According to DFT-HSE06, triclinic Ir₃Rh₁₅Al₁₆Ga₂ [P1] (middle pair) (remark: doubtful: it includes the strain energy of another functional's geometry) has an interaction energy of the pair (negative for attraction) of -0.034 eV.

At the DFT-r2SCAN level, monoclinic Fr₅RbH₂Cl₄ [Cm] (close pair) shows an interaction energy of the pair (negative for attraction) of -0.022 eV.

At the MS1 level, triclinic Ca₇Mg₂SN₅ [P1] (middle pair) (remark: doubtful: it includes the strain energy of another functional's geometry) shows an interaction energy of the pair (negative for attraction) of 0.585 eV.

At the DFT-r2SCAN level, orthorhombic Cu₄Al₇NiO₁₆ [C222₁] (middle pair) (remark: doubtful: the cells may differ in a second way, such as a distortion that only some of them made, so their differences needn't come from the stated change) shows an interaction energy of the pair (negative for attraction) of 0.389 eV.

At the MACE-MPA-0+D3(BJ) (machine-learned potential) level, triclinic Ga₁₄Se₇Bi₂Te₁₂ [P1] (close pair) shows an interaction energy of the pair (negative for attraction) of 0.005 eV.

According to PET-OMat-S (machine-learned potential), monoclinic Ga₈RhSe₇ [C2/m] (close pair) (remark: doubtful: it includes the strain energy of another functional's geometry) has an interaction energy of the pair (negative for attraction) of -1.140 eV.

At the HISS level, triclinic Ba₂Sr₂Ge₂AsSe₇ [P1] (middle pair) (remark: doubtful: it includes the strain energy of another functional's geometry) shows an interaction energy of the pair (negative for attraction) of -0.428 eV.

At the HSE03 level, monoclinic Mn₄BeSn₇ [Cm] (close pair) (remark: doubtful: it includes the strain energy of another functional's geometry) shows an interaction energy of the pair (negative for attraction) of -0.182 eV.